Simulation summary

We ran PBE on CaAlF5 in C2221 and found that its E_form is -3.67 eV/atom. We ran r2SCAN on BSi4Ta9 in Fmmm, No. 69 and found that its E_form is -0.64 eV/atom. We ran r2SCAN on InO4V in I-4, No. 82 and found that its E_form is -2.11 eV/atom. We ran PBE on CoFeP in Pnma, No. 62 and found that its E_form is -0.56 eV/atom. When Al3Ba2KSi3 in P-62m, No. 189 is calculated with r2SCAN, the E_form is -0.33 eV/atom. We ran r²SCAN+U on CrFe3O6 in C2, No. 5 and found that its E_form is -1.82 eV/atom. When F2Gd3O4Rb in P-3m1, No. 164 is calculated with r²SCAN+rVV10, the E_form is -3.63 eV/atom. When NaO4PZn in P21/c, No. 14 is calculated with r2SCAN, the E_form is -2.27 eV/atom. When AsF4K in P21, No. 4 is calculated with r2SCAN, the E_form is -2.56 eV/atom. We ran r2SCAN on NaThCoH6 in F-43m and found that its E_form is -0.42 eV/atom. We ran r2SCAN on wurtzite CdS and found that its E_form is -0.81 eV/atom. Experiment gives CdS (P63mc) a formation enthalpy of -34.5 kcal/mol (α, wurtzite, 298 K). When C2H3N2Br2 in P-1, No. 2 is calculated with r²SCAN+D4, the E_form is 0.07 eV/atom. We ran r2SCAN on LaPtCd in P-62m and found that its E_form is -0.95 eV/atom. When Fe2O7V2 in P-1, No. 2 is calculated with r²SCAN+U, the E_form is -2.10 eV/atom. We ran r2SCAN on AuF7Mg in Imma, No. 74 and found that its E_form is -1.93 eV/atom. When Ti2CuAlB5 in Cmcm (no spin) is calculated with r2SCAN, the E_form is -0.76 eV/atom.